{"formula": "CsAlS2", "sg": "C2/c", "xc": "r²SCAN", "magnetic moment [μ_B/atom]": 0.00}
{"formula": "NaBi3O4Br2", "sg": "Amm2", "xc": "G0W0@r2SCAN (with r2SCAN's spin-orbit coupling added)", "theoretical spin-orbit-corrected G0W0 minimum direct gap [eV]": 3.75, "theoretical E_g,dir − E_g (G0W0+SOC) [eV]": 0.47}